Simulation summary

CoBaO₂ (P3₁21, No. 152) | DFT (PBE) | magnetic moment: 0.75 μB/atom